Calculated properties

Ni16Mg6P7 (Fm-3m)
functional: r2SCAN
bulk modulus: 173 GPa

Sn3PtPb2O12 (110) surface (Cmmm)
functional: r2SCAN+rVV10
surface energy: 1.55 J/m2

MgPtV2O8 (C2/m), (001) surface, on: cation
functional: r2SCAN+U
adsorption energy of H2O on a metal or metalloid ion: -1.41 eV
adsorption energy of NH3 on a metal or metalloid ion: -1.46 eV
adsorption energy of H2O on a metal or metalloid ion less that of NH3: 0.05 eV

Au4Pd4NiTa (Cmmm)
functional: r2SCAN
density: 15.37 g/cm³
energy above competing phases: 2 meV/atom
cohesive energy: 4.52 eV/atom
states at Fermi level: 0.39 per eV per atom